Calculated properties

[band alignment in G0W0 (on r2SCAN's bands)] MgZnSnSe4 (magnesium zinc tin selenide) in #82, (110)-oriented surface: ionisation energy by G0W0 at the most stable face = 7.30 eV, electron affinity by G0W0 = 4.95 eV